First-principles data

## cubic CuMnCr4Se8 in F-43m
r2SCAN results
remark: metallic, and in good metals electrons carry most of the heat
bulk modulus divided by modulus of rigidity: 2.81
speed of sound (longitudinal): 4.54 km/s
transverse sound velocity: 2.23 km/s
mean sound speed: 2.50 km/s
Debye temperature (ΘD): 271 K
minimum lattice thermal conductivity κ_min: 0.66 W/m·K

## orthorhombic Sn2SbSe3 in Immm
r²SCAN+rVV10 results
unscreened Drude plasma frequency ħω_p: 4.49 eV
minimum unscreened plasma energy over polarizations: 3.05 eV
lowest plasmon frequency: 15.94 eV
opaque-surface solar absorptance α_sol: 34 %
VLT (10 nm film): 10 %
hyperbolic bandwidth: 0.00 eV

## tetragonal Pd4Au4In in I4/mmm
r2SCAN results
unscreened Drude plasma frequency ħω_p: 6.85 eV
minimum unscreened plasma energy over polarizations: 6.56 eV
Q_LSP (−ε′/ε″) at 633 nm: 0.53
opaque-surface solar absorptance α_sol: 34 %
VLT (10 nm film): 34 %
hyperbolic bandwidth: 0.00 eV

## monoclinic KPO3 (potassium metaphosphate) in P2_1/c
r²SCAN + SOC results
spin splitting of the valence band: 0.00 meV
valence-band linear Rashba/Dresselhaus spin-splitting coefficient: 0.00 eV Å
conduction-band spin splitting: 0.00 meV
k-linear conduction-band spin-splitting coefficient: 0.00 eV Å

## trigonal CaMg3Al8 in P3m1
r2SCAN results
modulus of elasticity in shear: 30.2 GPa
Young's modulus of elasticity: 78.5 GPa
transverse contraction ratio: 0.30
density: 2.38 g/cc
K: 65.8 GPa
A^U: 0.03

## monoclinic La4AsTeSe2 in P2/m
r²SCAN+rVV10 results
PDOS(EF) of selenium 4p orbitals per eV per atom of Se: 0.053

## MnAu3 in P63/mmc
r2SCAN results
E_f: -0.21 eV per atom

## trigonal BiAuSe in P3m1
r²SCAN+rVV10 results
4p-projected electron count per Se site in the occupied bands: 4.6
DOS-weighted average of E − EF over occupied Se 4p states: -3.48 eV

## monoclinic Ti2O(PO4)2·H2O in P2_1
r2SCAN results
2p-projected electron count per O site in the occupied bands: 5.0
occupied O 2p band centre relative to the VBM: -2.85 eV

## rhombohedral CaPd3 in R-3m
r2SCAN results
real dielectric function ε1(633 nm): -8.8
ε″(633 nm): 19

## Rb2NiCo2S4 in Fmmm
r²SCAN shifted to the HSE06 gap results
refractive index na at 589 nm: 2.86
index of refraction for b-polarized light (589 nm): 2.74
nc(589 nm): 2.38

## tetragonal Fe3AuAl4 in P4/mmm
r2SCAN results
PDOS(EF) of iron 3d orbitals per eV per atom of Fe: 1.31
PDOS(EF) of gold 5d orbitals per eV per atom of Au: 0.075
PDOS(EF) of aluminum 3p orbitals per eV per atom of Al: 0.13